Simulation summary

Formula, Space group, System, Functional, Remark, Result
Ru, -, "Ag substitutional, Ag doping level: 4.17%", HSE, -, density of states within about 0.4 eV of the Fermi level 0.682 states/eV per atom
monoclinic HgZn2CdS4, Pm, -, GGA-PBEsol, -, calculated band gap 0.75 eV
tetragonal Cs2Rb2OBr2, I4/mmm, "neutral Cu in an interstitial position, 35 atoms per supercell, pure elements as reference", r2SCAN+D3(BJ)-ATM, doubtful: it includes the strain energy of another functional's geometry, defect formation energy 2.60 eV
monoclinic PdSnSe4, P2/m, "2D slab, 3 layers thick", LDA, -, electron affinity 5.38 eV
SiS, Cmc21, "sheet, 4 layers", HISS, doubtful: this k-mesh is coarse for a metal, electron affinity 4.55 eV
orthorhombic CoNiAs, Pnma, "neutral Ni on the As site, 24 atoms per supercell", GGA-PBEsol, -, mean outward shift of the defect site's first shell of neighbours 0.006 Å; largest shift of a host atom 0.113 Å
orthorhombic Hg3STe2 (0 1 0), Cmc2_1, film 3.8 angstroms in thickness, HSE, -, electron affinity 3.93 eV
InBiO4, Cmmm, "(010) surface, 10.6 Å film", v2-sregTM, -, calculated band gap 0.34 eV
tetragonal Ag8As, I4/mmm, "Pt on the Ag site (next to 11 Ag and 1 As), 1/24 substitution", HISS, -, density of states within about 0.4 eV of the Fermi level 0.230 states/eV per atom
BaLaMn2S5, P4/mmm, "I substituting for S (site 2 of 2), 1 in 20", HSE12, not the ground state, net spin moment of the cell 37 μB; largest spin moment on one atom 4.352 μB
orthorhombic CdHg4SeTe4 (1 0 0), Imm2, film 9.1 angstroms in thickness, HISS, -, calculated smallest direct gap 1.478 eV
tetragonal GaAl2N3 (1 0 0), I-4m2, film 4.7 angstroms in thickness, HISS, doubtful: it includes the strain energy of another functional's geometry, surface energy 2.50 J/m2
tetragonal Ag2GaSnSe4, I-4, "Mn on the Ag site (site 1 of 2), 1/10 substitution", r²SCAN, -, lattice constant a 6.028 Å; lattice constant c 12.05 Å; mean distance from the doped site to its 4 nearest neighbours 2.507 Å; change in volume per atom -0.359 %
tetragonal HfPt2Si2, I4/mmm, -, TASK, -, density of states within about 0.2 eV of the Fermi level 0.466 states/eV per atom
orthorhombic Mg2YAg, Cmcm, "Sc on the Y site, 1/8 substitution", GGA-PBEsol, -, substitution energy 0.45 eV
hexagonal Hf3PtCu2Zn3, P-62m, -, PET-MAD-S 1.6 (machine-learned potential), doubtful: it relaxed to a cell whose proportions differ from the given one's by over 8%, elastic constant C44 78.66 GPa; Poisson's ratio (Hill average) 0.351; longitudinal speed of sound in a polycrystal 4.032 km/s; transverse speed of sound in a polycrystal 1.933 km/s; elastic Debye temperature 255.8 K